Calculated properties

Crystal; Space group; Theory; Result
Ga7Cs; R-3m; DFT-r2SCAN; "plasma energy ħω_p along a 3.1 eV; ħω_p,c 0.98 eV"
ZnRh4Sr2As3; P-4m2; DFT-r2SCAN; "Drude plasma frequency 3.6 eV; rms electron speed at EF 0.42 ×10⁶ m/s; DOS at EF summed over both spin channels 0.52 per eV per atom; total e–ph coupling constant 0.60; transport EPC parameter 0.60; phonon energy at which the cumulative transport electron-phonon coupling reaches half its total 11 meV"
GaNiNd; Pnma; DFT-r2SCAN; "plasma energy ħω_p along a 2.7 eV; ħω_p,b 2.8 eV; ħω_p,c 2.7 eV"
ZnNi2La2; Immm; DFT-r2SCAN; "plasma energy ħω_p along a 4.0 eV; ħω_p,b 3.4 eV; ħω_p,c 2.6 eV"
AlTm; Pbcm; DFT-r2SCAN; "plasma energy ħω_p along a 1.9 eV; ħω_p,b 2.2 eV; ħω_p,c 3.1 eV"
Re3N; P-6m2; DFT-r2SCAN; "Drude plasma frequency 6.3 eV; rms electron speed at EF 0.66 ×10⁶ m/s; ħω_ln 24 meV; λ-weighted rms phonon frequency √⟨ω²⟩ 33 meV; Eliashberg function moment 2∫ω α²F(ω) dω 530 meV²; phonon energy at which the cumulative electron-phonon coupling λ(ω) reaches half its total 22 meV"
Sc5AsS5; C2/m; DFT-r2SCAN; "Drude plasma frequency 3.7 eV; rms electron speed at EF 0.58 ×10⁶ m/s; DOS at EF summed over both spin channels 0.31 per eV per atom; total e–ph coupling constant 0.26; transport EPC parameter 0.32; phonon energy at which the cumulative transport electron-phonon coupling reaches half its total 25 meV"
In5IrYb; P4/mmm; DFT-r2SCAN; "Drude plasma frequency 4.3 eV; rms electron speed at EF 0.65 ×10⁶ m/s; DOS at EF summed over both spin channels 0.38 per eV per atom; total e–ph coupling constant 0.25; transport EPC parameter 0.25; phonon energy at which the cumulative transport electron-phonon coupling reaches half its total 9.8 meV"
Pt5MgP; P4/mmm; DFT-r2SCAN; "Drude plasma frequency 4.5 eV; rms electron speed at EF 0.53 ×10⁶ m/s; DOS at EF summed over both spin channels 0.40 per eV per atom; total e–ph coupling constant 0.26; transport EPC parameter 0.27; phonon energy at which the cumulative transport electron-phonon coupling reaches half its total 12 meV"
Rh2NdP2; P4/nmm; DFT-r2SCAN; "Drude plasma frequency 3.6 eV; rms electron speed at EF 0.39 ×10⁶ m/s; DOS at EF summed over both spin channels 0.52 per eV per atom; total e–ph coupling constant 0.55; transport EPC parameter 0.60; phonon energy at which the cumulative transport electron-phonon coupling reaches half its total 18 meV"
Sc3As2Te; I4/mmm; PBEsol + SOC; "Drude plasma frequency 4.0 eV; rms electron speed at EF 0.64 ×10⁶ m/s; ħω_ln 19 meV; λ-weighted rms phonon frequency √⟨ω²⟩ 22 meV; Eliashberg function moment 2∫ω α²F(ω) dω 120 meV²; phonon energy at which the cumulative electron-phonon coupling λ(ω) reaches half its total 22 meV"
Ni2SbTe2; P6_3/mmc; DFT-r2SCAN; "Drude plasma frequency 3.4 eV; rms electron speed at EF 0.47 ×10⁶ m/s; DOS at EF summed over both spin channels 0.44 per eV per atom; total e–ph coupling constant 0.32; transport EPC parameter 0.33; phonon energy at which the cumulative transport electron-phonon coupling reaches half its total 12 meV"
IrRhLa2B2N2; P-4m2; PBEsol + SOC; "plasma energy ħω_p along a 3.5 eV; ħω_p,c 3.3 eV"
La2Rh3Si5; Ibam; DFT-r2SCAN; "Drude plasma frequency 2.6 eV; rms electron speed at EF 0.31 ×10⁶ m/s; ħω_ln 16 meV; λ-weighted rms phonon frequency √⟨ω²⟩ 22 meV; Eliashberg function moment 2∫ω α²F(ω) dω 310 meV²; phonon energy at which the cumulative electron-phonon coupling λ(ω) reaches half its total 15 meV"
IrLaGe; I4_1md; PBEsol + SOC; "plasma energy ħω_p along a 2.2 eV; ħω_p,c 2.5 eV"
HfZr4C5; I4/mmm; DFT-r2SCAN; "plasma energy ħω_p along a 3.1 eV; ħω_p,c 3.2 eV"
SrPd; Cmcm; DFT-r2SCAN; "Drude plasma frequency 1.9 eV; rms electron speed at EF 0.39 ×10⁶ m/s; DOS at EF summed over both spin channels 0.26 per eV per atom; total e–ph coupling constant 0.11; transport EPC parameter 0.11; phonon energy at which the cumulative transport electron-phonon coupling reaches half its total 9.2 meV"
ThP; Fm-3m; PBEsol + SOC; "Drude plasma frequency 5.6 eV; rms electron speed at EF 0.65 ×10⁶ m/s; DOS at EF summed over both spin channels 0.69 per eV per atom; total e–ph coupling constant 0.32; transport EPC parameter 0.37; phonon energy at which the cumulative transport electron-phonon coupling reaches half its total 13 meV"
Ti2CN; R-3m; DFT-r2SCAN; "Drude plasma frequency 6.3 eV; rms electron speed at EF 0.68 ×10⁶ m/s; ħω_ln 43 meV; λ-weighted rms phonon frequency √⟨ω²⟩ 51 meV; Eliashberg function moment 2∫ω α²F(ω) dω 1200 meV²; phonon energy at which the cumulative electron-phonon coupling λ(ω) reaches half its total 41 meV"
AlIr2TaCa; I-4m2; PBEsol + SOC; "Drude plasma frequency 3.3 eV; rms electron speed at EF 0.37 ×10⁶ m/s; ħω_ln 12 meV; λ-weighted rms phonon frequency √⟨ω²⟩ 17 meV; Eliashberg function moment 2∫ω α²F(ω) dω 100 meV²; phonon energy at which the cumulative electron-phonon coupling λ(ω) reaches half its total 12 meV"
Ga2Ru3La5; I2_13; DFT-r2SCAN; "Drude plasma frequency 2.1 eV; rms electron speed at EF 0.24 ×10⁶ m/s; DOS at EF summed over both spin channels 0.70 per eV per atom; total e–ph coupling constant 0.77; transport EPC parameter 0.78; phonon energy at which the cumulative transport electron-phonon coupling reaches half its total 9.3 meV"
Ti7TaC8; Fm-3m; DFT-r2SCAN; "Drude plasma frequency 4.5 eV; rms electron speed at EF 0.70 ×10⁶ m/s; DOS at EF summed over both spin channels 0.16 per eV per atom; total e–ph coupling constant 0.30; transport EPC parameter 0.34; phonon energy at which the cumulative transport electron-phonon coupling reaches half its total 63 meV"
GaAuHf; P-6m2; DFT-r2SCAN; "Drude plasma frequency 2.4 eV; rms electron speed at EF 0.34 ×10⁶ m/s; ħω_ln 11 meV; λ-weighted rms phonon frequency √⟨ω²⟩ 13 meV; Eliashberg function moment 2∫ω α²F(ω) dω 56 meV²; phonon energy at which the cumulative electron-phonon coupling λ(ω) reaches half its total 11 meV"
DyPd2Ge2; I4/mmm; DFT-r2SCAN; "Drude plasma frequency 5.5 eV; rms electron speed at EF 0.69 ×10⁶ m/s; DOS at EF summed over both spin channels 0.44 per eV per atom; total e–ph coupling constant 0.53; transport EPC parameter 0.56; phonon energy at which the cumulative transport electron-phonon coupling reaches half its total 9.5 meV"